First-principles data

Calculations on B incorporated in Si(001) at ε = −1% under As exposure with Δμ(As) = −0.55 eV with r2SCAN meta-GGA yield a threshold chemical potential for clearing of -0.975 eV, a mean surface stress ⟨f⟩ of 1.85 N/m, a distance in Δμ to the closest phase boundary of 0.42 eV and a segregation energy ΔE$_{seg}$ of 0.0352 eV. Calculations on Sn in Ge(001) at −4% strain under Cl at Δμ = −0.2 eV with r2SCAN meta-GGA yield a threshold chemical potential for clearing of -0.785 eV, a mean surface stress ⟨f⟩ of 0.237 N/m, a distance in Δμ to the closest phase boundary of 0.54 eV and a segregation energy ΔE$_{seg}$ of -0.377 eV.